Simulation summary

Task: estimate the PBE+U result for Ag$_{4}$Cr$_{3}$FeO$_{8}$ (silver chromium iron oxide) (space group R$\bar{3}$m).
Answer: largest on-site spin moment 4.250 Bohr magnetons

Q: What does PBEsol give for YScAlN$_{3}$ (yttrium scandium aluminum nitride) (space group Imm2) (+1.2% uniaxial strain along [001])?
A: The a-axis lattice constant is 3.138 Å, the cell length b is 4.611 Å, the cell parameter along the c axis is 9.555 Å, the calculated density is 4.872 g/cc, the mean nearest-neighbor separation is 2.161 Å and the minimum distance from Y to its nearest neighbors is 2.307 Å.

Q: What does MACE-MPA-0 (machine-learned potential) give for ordered CdS$_{0.4}$Se$_{0.6}$ (space group C2/m) (+6.75% shear strain between [100] and [010])?
A: The strain energy is 9.064 meV/atom and the stress in shear is 1.854 GPa.

Q: What does WC give for ordered AlAs$_{0.2}$Sb$_{0.8}$ (space group R3m)?
A: The formation enthalpy is -0.2 eV atom⁻¹.

Task: estimate the r2SCAN result for NaLaTi2O6 (space group P4/mmm) (remark: doubtful).
Answer: formation enthalpy -3.4 eV atom⁻¹

Q: What does MEAM (force field) give for Mn2Ni (space group I4/mmm) (remark: not the ground state; without LO-TO splitting)?
A: The highest Γ-point phonon frequency is 247 cm⁻¹.

Task: estimate the r2SCAN result for Ba3ZrTi2O9 (space group P4mm) (+1.5% biaxial strain in the (001) plane).
Answer: calculated E$_{g}$ 2.1 eV

Q: What does r2SCAN+D3(BJ) give for ordered Hg$_{0.5}$Zn$_{0.5}$ (space group P$\bar{6}$m2) (remark: doubtful)?
A: The average band velocity magnitude at E$_{F}$ is 12.98 10⁵ m/s.